When Na in an interstitial position (Na_i) in tetragonal hafnium oxide is calculated with r2SCAN (remark: this charge state isn't settled), the QTAIM charge of the Na atom with the defect in the +1 charge state is 0.82 e and the QTAIM charge of the Na atom with the defect in the -1 charge state is 0.82 e.
When a Na dopant on a Zn site (Na_Zn) in ZnInGaO4 (indium gallium zinc oxide) (space group R3m, No. 160) is calculated with r2SCAN, the QTAIM charge of the Na atom with the defect in the -1 charge state is 0.86 e.
When Na in an interstitial position (Na_i) in α-tellurium dioxide (space group P4_12_12, No. 92) is calculated with r2SCAN, the QTAIM charge of the Na atom with the defect in the +1 charge state is 0.85 e.
We ran r²SCAN+rVV10 on Na in an interstitial position (Na_i) in h-boron nitride (space group P6_3/mmc, No. 194) and found that its QTAIM charge of the Na atom with the defect in the +1 charge state is 0.85 e.
We ran r²SCAN+rVV10 on Na in an interstitial position (Na_i) in 3R-molybdenum disulfide (space group R3m, No. 160) and found that its QTAIM charge of the Na atom with the defect in the +1 charge state is 0.83 e.
When Na in an interstitial position (Na_i) in FeSi-type ruthenium monosilicide (space group P2_13, No. 198) is calculated with r2SCAN (remark: this charge state isn't settled), the QTAIM charge of the Na atom with the defect in the +1 charge state is 0.72 e.
We ran r2SCAN on Na in an interstitial position (Na_i) in rock-salt magnesium oxide and found that its QTAIM charge of the Na atom with the defect in the +1 charge state is 0.76 e.
When a Na dopant on an In site (Na_In) in InAl7N8 (space group Cm, No. 8) (ordered alloy) is calculated with r2SCAN (remark: this charge state isn't settled), the QTAIM charge of the Na atom with the defect in the +4 charge state is 0.86 e and the QTAIM charge of the Na atom with the defect in the -2 charge state is 0.80 e.
When a Na dopant on a Ti site (Na_Ti) in rutile (titanium dioxide) is calculated with r2SCAN, the QTAIM charge of the Na atom with the defect in the +1 charge state is 0.87 e and the QTAIM charge of the Na atom with the defect in the -3 charge state is 0.86 e.
We ran r2SCAN on Na on Cd's site in zinc-blende CdS (space group F-43m) and found that its QTAIM charge of the Na atom with the defect in the +1 charge state is 0.85 e and its QTAIM charge of the Na atom with the defect in the -1 charge state is 0.84 e.
When interstitial Na in AlSb (space group F-43m) is calculated with r²SCAN+rVV10, the QTAIM charge of the Na atom with the defect in the +1 charge state is 0.79 e.
We ran r²SCAN+rVV10 on Na on Ga's site in zinc-blende GaSb (space group F-43m) (remark: this charge state isn't settled) and found that its QTAIM charge of the Na atom with the defect in the 0 charge state is 0.81 e.
When a Na dopant on an Y site (Na_Y) in cubic yttrium oxide (space group Ia-3, No. 206) (at the 8a Wyckoff position with 6 O nearest neighbours, average distance 2.28 Å) is calculated with r2SCAN (remark: this charge state isn't settled), the QTAIM charge of the Na atom with the defect in the +1 charge state is 0.87 e and the QTAIM charge of the Na atom with the defect in the -2 charge state is 0.87 e.
We ran r2SCAN on a Na dopant on a Si site (Na_Si) in GeSi3 (space group P-4m2, No. 115) (ordered alloy, 2g site coordinated by 2 Si and 2 Ge, mean distance 2.38 Å) (remark: may be far off, from a poor partition) and found that its QTAIM charge of the Na atom with the defect in the +1 charge state is 0.78 e and its QTAIM charge of the Na atom with the defect in the -2 charge state is 0.78 e.
When a Na dopant on a Ca site (Na_Ca) in cubic calcium fluoride is calculated with r2SCAN, the QTAIM charge of the Na atom with the defect in the -1 charge state is 0.91 e.
When Na in an interstitial position (Na_i) in cubic scandium oxide is calculated with r2SCAN, the QTAIM charge of the Na atom with the defect in the +1 charge state is 0.82 e and the QTAIM charge of the Na atom with the defect in the 0 charge state is 0.82 e.
We ran r2SCAN on a Na dopant on a Ga site (Na_Ga) in CuAu-ordered GaAlAs2 (space group P-4m2, No. 115) (ordered alloy) (remark: this charge state isn't settled) and found that its QTAIM charge of the Na atom with the defect in the 0 charge state is 0.79 e.
We ran r²SCAN+rVV10 on interstitial Na in monoclinic As2Se3 (space group P21/c) (remark: this charge state isn't settled) and found that its QTAIM charge of the Na atom with the defect in the -1 charge state is 0.83 e.
When a Na dopant on a W site (Na_W) in 2H-tungsten diselenide (space group P6_3/mmc, No. 194) is calculated with r²SCAN+rVV10 (remark: this charge state isn't settled), the QTAIM charge of the Na atom with the defect in the -1 charge state is 0.80 e and the QTAIM charge of the Na atom with the defect in the -2 charge state is 0.80 e.
When a Na dopant on a Ta site (Na_Ta) in LiNbO3-type lithium tantalate is calculated with r2SCAN (remark: this charge state isn't settled), the QTAIM charge of the Na atom with the defect in the +4 charge state is 0.89 e, the QTAIM charge of the Na atom with the defect in the +3 charge state is 0.89 e, the QTAIM charge of the Na atom with the defect in the -1 charge state is 0.86 e, the QTAIM charge of the Na atom with the defect in the -2 charge state is 0.87 e and the QTAIM charge of the Na atom with the defect in the -4 charge state is 0.86 e.
We ran r2SCAN on interstitial Na in zinc-blende BP (space group F-43m) and found that its QTAIM charge of the Na atom with the defect in the +1 charge state is 0.75 e.
We ran r2SCAN on Na in an interstitial position (Na_i) in HfZrO4 (HZO) (space group P2_1, No. 4) (ordered alloy) (remark: this charge state isn't settled) and found that its QTAIM charge of the Na atom with the defect in the -1 charge state is 0.82 e.
We ran r2SCAN on Na in an interstitial position (Na_i) in magnesium aluminate spinel and found that its QTAIM charge of the Na atom with the defect in the +1 charge state is 0.83 e.
We ran r2SCAN on interstitial Na in Si2ON2 (space group Cmc21) (remark: this charge state isn't settled) and found that its QTAIM charge of the Na atom with the defect in the -1 charge state is 0.86 e and its QTAIM charge of the Na atom with the defect in the -2 charge state is 0.88 e.